Simulation summary

Compound & Symmetry & Case & Method & Result & experiment \\
\hline
Be1 C12 Si10 W1 & P-42m & - & DFT (r2SCAN) & density 4.08 g cm⁻³; E$_{hull}$ (compound itself excluded from the hull) 142 meV/atom; cohesive energy 6.38 eV per atom & - \\
LiTa5O13 & Pc & - & DFT (r2SCAN) & bulk modulus K 220 GPa & - \\
Ba3AuI5 & Pnma & - & r2SCAN+rVV10 & average volume per atom 40 Å^3/atom & - \\
CrTa2O8 & Pnma & - & DFT (r2SCAN) & calculated band-gap energy 1.8 eV & - \\
Ag7 Ga8 Ru1 S12 Te4 & P1 & - & DFT (r2SCAN) & average volume per atom 23 Å^3/atom & - \\
Ge1 S16 Ti9 & C2/m & - & DFT (r2SCAN) & modulus of elasticity in shear 40 GPa; Young's modulus of elasticity 97 GPa & - \\
MnAs & Fm-3m & - & DFT (r2SCAN) & formation energy per atom -0.4 eV per atom & MnAs (hexagonal, P63/mmc): formation enthalpy -57 kJ/mol (298 K) \\
Zn8B12O25 & P-43m & - & G0W0@r2SCAN, before the exciton & calculated G0W0 band gap without excitonic effects 6.05 eV & - \\
O5 Pr4 Te1 & P-3m1 & - & the study of doping limits (r2SCAN, against HSE06's band edges) & E$_F$ − E$_V$ at the p-type doping limit -0.79 eV; E$_C$ − E$_F$ at the n-type doping limit -0.37 eV & - \\
Cd4PoTe3 & I-42m & - & r2SCAN+rVV10 & modulus of elasticity in shear 13 GPa; Young's modulus of elasticity 35 GPa & - \\
Nb7 Ni3 O20 & Amm2 & - & DFT (r2SCAN) & average volume per atom 11 Å^3/atom & - \\
Ir1 Mo2 O8 Sc1 & Immm & - & r2SCAN+U & formation energy per atom -2.2 eV per atom & - \\
Sm18Si4As17 & R-3m & (0001) surface & PET-MAD & MLIP molecular adsorption energy of H$_2$O (MLIP-relaxed structures) -0.24 eV & - \\
B64 Co1 Hf15 Mg16 & P6/mmm & - & DFT (r2SCAN) & formation energy per atom -0.6 eV per atom & - \\
F42 Pb1 Pd7 Zn6 & P1 & - & r2SCAN0 & average volume per atom 12 Å^3/atom & - \\
Co1 Ge2 O6 & P4$_2$/mnm & - & DFT (r2SCAN) & modulus of elasticity in shear 136 GPa; Young's modulus of elasticity 348 GPa & - \\
Ge1 Na2 O3 & P3$_1$ & $\mathrm{He_{i}}$ & DFT-PBEsol & E$_{bind}$ (single He interstitial) -0.53 eV; lattice volume expansion due to a single helium interstitial 4.9 Å^3; ΔM$_{tot}$ of the cell on adding one He atom 0.00 μB & - \\
Ca3MgSnTe5 & R-3m & - & G0W0 with spin-orbit coupling & calculated band-gap energy 1.0 eV & - \\
Cs2RbBi2Ta3O12 & P21/m & - & r2SCAN+rVV10 & modulus of elasticity in shear 20 GPa; Young's modulus of elasticity 51 GPa & - \\
Be2 Ca1 O5 Si1 & P31c & - & DFT (r2SCAN) & net magnetization 0.0 μB per atom & - \\
(112) Al1 Zr3 surface & I4/mmm & - & DFT (r2SCAN) & E$_{surf}$ 1.7 J/m² & - \\
Cu2 In1 Y2 & P4/mbm & - & DFT (r2SCAN) & bulk modulus K 78 GPa & - \\
As4 Hf3 Nb1 Si4 & Pmma & - & DFT (r2SCAN) & net magnetization 0.0 μB per atom & - \\
Ga1 Sb1 Te2 & Pnma & - & r2SCAN+rVV10 & average volume per atom 34 Å^3/atom & - \\